Simulation summary

Within HSE, a (100) slab of TaCo4Ga3 [I4/mmm] (film 6.1 angstroms in thickness) is found to have a magnetic moment of 0.61 μB/atom. As measured, Mg0.5Zn0.5O (alloy) has a band gap of 4.5 eV (film). Within HSE, the neutral point defect Vac_{O} (next to 3 Mg and 1 Zn) in ordered Mg0.5Zn0.5O [P-42_1m] (cell size N_atoms = 32) is found to have a calculated widest band gap in the vicinity of the Fermi level of 2.027 eV and a calculated ε(lowest unoccupied) − ε(highest occupied) of 2.027 eV. Within HSE, a (110) film of Mn2FeGa (about 8 Å thick, with Al for the outermost Ga) is found to have a calculated energy gap of 0.00 eV. Within GGA-PBEsol, Fe11CoB4 [Pm] is found to have a magnetic moment of 1.31 μB/atom. Within HSE, ordered Ca3Si0.5Ge0.5N3 [R3] (remark: doubtful: it includes the strain energy of another functional's geometry) is found to have an E_mix (ref. Ca3GeN3 and Ca3SiN3, both R-3) of -6.121 meV atom⁻¹. A (110) slab of Sn2Zr3Se8 [C2/m] (film 6.7 angstroms in thickness) was studied in HISS, where its IP equals 5.84 eV. Sn3Ge4 [C2/m] was studied in r2SCAN+SOC, where its DOS within ~0.4 eV of E_F equals 0.048 states/eV per atom. MgAg6Bi [P-6m2] was studied in r²SCAN, where its DOS within ~0.4 eV of E_F equals 0.305 states/eV per atom. A (101) slab of NdZnAsO [P4/nmm] (film 3.6 angstroms in thickness) was studied in GGA-PBEsol, where its specific surface energy equals 0.73 J/m^2. HgTlInPbBr4 [Cm] was studied in r²SCAN, where its CBM effective mass equals 0.36 m0. Within r²SCAN, a (110) thin film of lanthanum monoxide (LaO) (thickness ~10 Å, Er replacing the outermost La atoms) is found to have a DOS within ~0.2 eV of E_F of 0.686 states/eV per atom, a DOS spin polarization near E_F of -37.65 % and a maximum local spin moment of 2.674 μ_B. Within HSE, SrCuAl2 [R-3m] is found to have a DOS within ~0.4 eV of E_F of 0.464 states/eV per atom. Within LDA, SrNbIr [P4/nmm] (remark: doubtful: it includes the strain energy of another functional's geometry) is found to have a heat of formation of -0.27 eV/atom. The point defect Pd_{Ag} (8-fold site) in SrAg4Zn [P-6m2] (sublattice concentration 1/24) was studied in r²SCAN, where its DOS within ~0.4 eV of E_F equals 0.389 states/eV per atom. Within r2SCAN+SOC, the neutral point defect Vac_{Zr} in HfZrBi [I4mm] (supercell size: 27 atoms, reference: pure elements) (remark: doubtful: it includes the strain energy of another functional's geometry) is found to have a ΔE_f of 1.73 eV. A neutral Pt-on-Te antisite in Pt2BiTe3 [P-3m1] (36-atom cell) was studied in r²SCAN, where its DOS within ~0.4 eV of E_F equals 0.384 states/eV per atom. Si substituting for B in Li2AlBS4 [I-4] (1 in 8) was studied in r²SCAN, where its energy of substitution equals 1.47 eV. Within vdW-DF3-opt2, the neutral point defect Pd_{Cu} (site 6 of 7) in Pd3Cu13 [Amm2] (32-atom simulation cell, Pd-rich chemical potentials) (remark: doubtful: it includes the strain energy of another functional's geometry) is found to have a ΔE_f of -0.07 eV. Within r²SCAN, W5Ag2 [C2/m] is found to have a heat of formation of 0.36 eV/atom. The neutral point defect In_{As} (site 4 of 7) in In5Ga2As7 [P1] (supercell size: 28 atoms, reference: pure elements) was studied in MACE-MPA-0 (machine-learned potential), where its ΔE_f equals 1.51 eV. Within GGA-PBEsol, RbCl2F [Cm] is found to have a heat of formation of -1.42 eV/atom. Within r²SCAN, TiMn2Ga5 [I4/mmm] is found to have an atomic volume of 14.5 Å3/atom. A (10-10) slab of NbMn2 [P6_3/mmc] (film 8.2 angstroms in thickness) was studied in HSE, where its DOS within ~0.2 eV of E_F equals 0.779 states/eV per atom. Within HSE, a (11-20) slab of ordered Cd0.25Hg0.75S0.5Te0.5 [R3m] (film 10.9 angstroms in thickness) is found to have a calculated min. direct gap of 1.247 eV. Within GGA-PBEsol, the neutral point defect Vac_{Al} (next to 10 Al and 2 Mn) in MnAl5 [P-62m] (cell size N_atoms = 36) (remark: doubtful: the moment doesn't fit the electron count, so bands are partly filled on this k-mesh) is found to have a cell spin magnetic moment of 2.716 μ_B and a maximum local spin moment of 0.844 μ_B. Within GGA-PBEsol, PdAu7 [Fm-3m] is found to have a DOS within ~0.4 eV of E_F of 0.280 states/eV per atom. Te substituting for Sb in Cs2K2ZnSb2 [R-3m] (1 in 8) was studied in LDA (remark: doubtful: it includes the strain energy of another functional's geometry), where its energy of substitution equals -0.20 eV. Within HSE, a (010) slab of Ba2PtAuAl4 [Amm2] (film 6.4 angstroms in thickness) is found to have a WF of 2.47 eV. The point defect Pb_{In} in AuIn [P6_3/mmc] (sublattice concentration 1/16) was studied in r²SCAN, where its unit cell dimension a equals 4.296 Å, its cell length c equals 5.637 Å, its ⟨d⟩ from the doped site to its 6 NNs equals 2.927 Å and its change in cell volume per atom equals 0.710 %. Sc2IrPt [Cmmm] was studied in r²SCAN, where its unit cell dimension a equals 6.402 Å, its cell length b equals 6.661 Å and its cell length c equals 3.214 Å. A (110) slab of TiAu2Cu [P4/mmm] (film 8.4 angstroms in thickness) was studied in HSE, where its DOS within ~0.2 eV of E_F equals 0.421 states/eV per atom, its DOS spin polarization near E_F equals 18.92 % and its maximum local spin moment equals 1.171 μ_B. A (100) film of Fe2RhAu (about 8 Å thick ({110} on the underlying tetragonal axes), with Ag for the outermost Au) was studied in TM, where its calculated energy gap equals 0.00 eV.